Crystal	Space group	Functional	Result
NaFe(SeO3)2	Pnma, #62	r2SCAN+U	Se–O nearest-neighbor distance 1.69 Å; Fe–O nearest-neighbor distance 1.97 Å; Na–O nearest-neighbor distance 2.46 Å
WCrFe	Imma, #74	r2SCAN	shortest Cr–Cr distance 2.31 Å; Cr–Fe nearest-neighbor distance 2.38 Å; W–Fe nearest-neighbor distance 2.75 Å